Computed values

NiAs-type AlP (P6_3/mmc) by GGA-PBEsol -> calculated bandgap 0.00 eV [observed: AlP (zinc blende, F-43m): band gap 2.43 eV (298 K)]
V2Nb (P6_3/mmc) by HSE12s -> calculated bandgap 0.00 eV
AlAgS2 (Pna2_1), (010) surface, 3.9 Å thick film by GW (G₀W₀@PBE) -> calculated bandgap 4.91 eV [observed: bulk AlAgS2 (chalcopyrite, I-42d): band gap 3.13 eV]
SnHgS (P2_1/m) by HSE -> calculated bandgap 0.00 eV
In5Al3Pd2Ce (Cm) by HSE -> calculated bandgap 0.00 eV
Pb2SrO2BrCl (P-1) by HSE -> calculated bandgap 3.38 eV
BiHf4AsP2 (P-6m2), (11-20) surface, 3.7 Å thick film by HISS -> calculated bandgap 0.00 eV
NaSe (P63/mmc) by RS-DDH -> calculated bandgap 1.52 eV
VZr2N2 (C2/m), (110) surface, 16.4 Å thick film by HSE -> calculated bandgap 0.00 eV
Mn2TiO6 (P-31m) by GGA-PBEsol (remark: not the ground state) -> calculated bandgap 0.81 eV
AlIn2AsSb2 (F222) by mBEEF -> calculated bandgap 0.00 eV
CdZn2Li3Rb3S6 (F222) by GW (G₀W₀@HSE06) -> calculated bandgap 4.22 eV
Ir3HfSc2 (P4/mmm), (110) surface, 8.8 Å thick film by vdW-DF3-opt2 -> calculated bandgap 0.00 eV
Al3PAs2 (C2), (100) surface, 17.8 Å thick film by HSE -> calculated bandgap 1.63 eV
SnRh2Ti (I4/mmm), (100) surface, 8.2 Å thick film by HSE -> calculated bandgap 0.00 eV
ordered Sn0.25Si0.25Ge0.5 (Imm2) by GGA-PBEsol -> calculated bandgap 0.00 eV
Ca5N2Se2 (C2/m) by DD-RSH-CAM -> calculated bandgap 2.53 eV
Sn3ZnMg4 (P4/mmm), (110) surface, 9.1 Å thick film by r²SCAN -> calculated bandgap 0.00 eV
Zn2Au2Mg3 (Cmmm), (110) surface, 11.9 Å thick film by GGA-PBEsol -> calculated bandgap 0.00 eV
GeO2 (Pnma) by optB86b-vdW -> calculated bandgap 3.17 eV [observed: GeO2 (rutile, P42/mnm): band gap 4.68 eV]
Co3Y2Ge (P6_3/mmc), (10-10) surface, 4.5 Å thick film by HSE -> calculated bandgap 0.00 eV
La2NiPtO6 (P21/c) by HSE -> calculated bandgap 3.40 eV
IrW (P4/mmm), (110) surface, 11.7 Å thick film by HSE -> calculated bandgap 0.00 eV
FeLuNO (P4/mmm) by GGA-PBEsol -> calculated bandgap 0.00 eV